{"compound": "one H atom on free-standing monolayer h-BN, Stone–Wales defected", "system": "the relaxed defect's two sides differ, and one is called the upper, at its deepest site", "method": "r2SCAN+rVV10", "remark": "bonds of the sheet break open; new bonds form within the sheet; the atom heals the defect", "height above the sheet's mid-plane [Å]": 1.43, "net atomic charge of H from Bader analysis [e]": 0.20, "local moment of H in the PAW sphere [Bohr magnetons]": 0.08, "minimum H(guest)–N(sheet) distance [Å]": 1.13, "maximum displacement magnitude u_max among sheet atoms [Å]": 1.04, "total spin magnetic moment [Bohr magnetons]": 1}
{"compound": "one Nb atom on free-standing monolayer 1H-MoSe2 with O in place of one Se of the upper face", "system": "at the transition state for passing through", "method": "r2SCAN+rVV10", "remark": "the highest hop lies on one face, not in the crossing", "height above the mid-plane of the sheet [Å]": -2.55, "net atomic charge of Nb from Bader analysis [e]": 1.05, "Hirshfeld magnetic moment of Nb [Bohr magnetons]": 1.40, "total magnetic moment [Bohr magnetons]": 1, "shortest Nb–Se distance d_min [Å]": 2.34, "shortest Nb–Mo distance d_min [Å]": 2.66}
{"compound": "single V atom on free-standing monolayer 1H-TaS2 with one S of the top layer substituted by O", "system": "transition state for permeation through the layer", "method": "rev-vdW-DF2", "height above the mid-plane of the sheet [Å]": -0.17, "net atomic charge of V from Bader analysis [e]": 1.16, "Hirshfeld magnetic moment of V [Bohr magnetons]": 0.00, "total magnetic moment [Bohr magnetons]": 0.0, "shortest V–O distance d_min [Å]": 1.90, "shortest V–S distance d_min [Å]": 2.26}
{"compound": "Bi adatom on free-standing O-doped 1H-WS2 monolayer (one upper-face S replaced by O)", "system": "transition state for permeation through the layer", "method": "r2SCAN+rVV10", "height above the mid-plane of the sheet [Å]": -0.75, "net atomic charge of Bi from Bader analysis [e]": 0.82, "Hirshfeld magnetic moment of Bi [Bohr magnetons]": 0.11, "total magnetic moment [Bohr magnetons]": 1, "shortest Bi–O distance d_min [Å]": 2.25, "shortest Bi–S distance d_min [Å]": 2.45}
{"compound": "one Cd atom on free-standing monolayer h-BN with a Stone-Wales defect", "system": "where it lands from below", "method": "r2SCAN+rVV10", "remark": "this method missed its lab check; the atom heals the defect", "height above the mid-plane of the sheet [Å]": -3.32}
{"compound": "one Ca atom on a free-standing 1H-MoSe2 sheet with a MoSe3 vacancy complex cut from the top side, three Se neighbours of the missing Mo being absent", "system": "initial adsorption site, atom arriving from below", "method": "r2SCAN+rVV10", "remark": "this method missed its lab check", "height above the mid-plane of the sheet [Å]": -1.98}
{"compound": "one Ga atom on free-standing monolayer 1H-WSe2 with two neighbouring Se vacancies in the upper face", "system": "where it lands from below", "method": "r2SCAN+rVV10", "remark": "this method missed its lab check", "height above the mid-plane of the sheet [Å]": -3.57}